DFT results

r2SCAN meta-GGA gives NbCoB (P6̄2m) a net magnetic moment μ of 0.0 μB per atom. r2SCAN meta-GGA gives Rb₂Y₂SnS₆ (P3̄1m) a net magnetic moment μ of 0.0 μB per atom. r2SCAN meta-GGA predicts that LaNi₄Cu (P6̄m2) has a net magnetic moment μ of 0.2 μB per atom. r2SCAN meta-GGA gives LiU(BO3)2 (R-3) (remark: the magnetic order is undecided) a net magnetic moment μ of 0.1 μB per atom. r2SCAN+D4 gives AlICl₂ (C2/m) a net magnetic moment μ of 0.0 μB per atom. r2SCAN meta-GGA predicts that Li₂LaMg (Fm3̄m) has a net magnetic moment μ of 0.0 μB per atom. r2SCAN meta-GGA gives NiAs-type CuSn (P63/mmc) a net magnetic moment μ of 0.0 μB per atom. r2SCAN+rVV10 gives Re3Cl13 (P1) a net magnetic moment μ of 0.0 μB per atom. r2SCAN meta-GGA gives MnPtGa (F-43m) a net magnetic moment μ of 0.0 μB per atom. In the lab, it shows a saturation moment per atom of 1.06 μB (C1_b half-Heusler). DFT (PBE) predicts that Cs4RbAu5 (I4/m) has a net magnetic moment μ of 0.0 μB per atom. DFT (PBE) predicts that Ce₃B₁₄ (Cmmm) has a net magnetic moment μ of 0.0 μB per atom. r2SCAN+U gives manganese dioxide (C2/m) (remark: the magnetic order is undecided) a net magnetic moment μ of 0.8 μB per atom. r2SCAN meta-GGA predicts that Cu5Cd2O8 (Immm) has a net magnetic moment μ of 0.2 μB per atom. r2SCAN meta-GGA predicts that Tl₃In₃Se₂S₄ (R3̄m) has a net magnetic moment μ of 0.0 μB per atom. r2SCAN meta-GGA gives Eu₂SbAs (R3̄m) a net magnetic moment μ of 0.0 μB per atom. r2SCAN meta-GGA predicts that Fe₁₂Sn₃Sb (P6̄m2) has a net magnetic moment μ of 2.0 μB per atom.